r²SCAN+rVV10 run on K2NbBrCl6 in P1, triclinic finished: E_form = -1.75 eV atom⁻¹
r²SCAN run on HfRh6Si4 in P-6m2, hexagonal finished: E_form = -0.94 eV atom⁻¹